DFT results

crystal & symmetry & case & functional & remark & result \\
\hline
trigonal UBi2O6 & P-3m1 & - & DFT (r2SCAN) & - & softest optical mode frequency at q = 0 (negative if unstable) 62.63 1/cm; average high-frequency dielectric constant 7.034; mean long-wavelength refractive index 2.652; signed birefringence (nε − nω) -0.036 \\
RbScHf2O6 & P4/mmm & - & DFT-PBEsol & - & softest optical mode frequency at q = 0 (negative if unstable) -168.7 1/cm; average high-frequency dielectric constant 4.509; mean long-wavelength refractive index 2.123 \\
Sc4ZrCd5 & P4/mmm & - & PET-OMAD-S (machine-learned potential) & - & softest optical mode frequency at q = 0 (negative if unstable) 53.30 1/cm \\
cubic NaAg3HfTe4 & P-43m & - & SevenNet-l3i5 (machine-learned potential) & - & softest optical mode frequency at q = 0 (negative if unstable) 30.00 1/cm \\
hexagonal BaNi2Si & P6_3/mmc & - & DFT-PBEsol & - & softest optical mode frequency at q = 0 (negative if unstable) 35.88 1/cm \\
monoclinic Ag2BiSbO4 & C2 & on the lattice of K2BiSbO4 & DFT (r2SCAN) & - & softest optical mode frequency at q = 0 (negative if unstable) 45.42 1/cm; average high-frequency dielectric constant 5.070; mean long-wavelength refractive index 2.252 \\
tetragonal AgSbS2 & P4mm & - & DFT-PBEsol & - & softest optical mode frequency at q = 0 (negative if unstable) 12.73 1/cm \\
rhombohedral Mn6Te5S & R32 & - & DFT-PBEsol & not the ground state & softest optical mode frequency at q = 0 (negative if unstable) 50.61 1/cm \\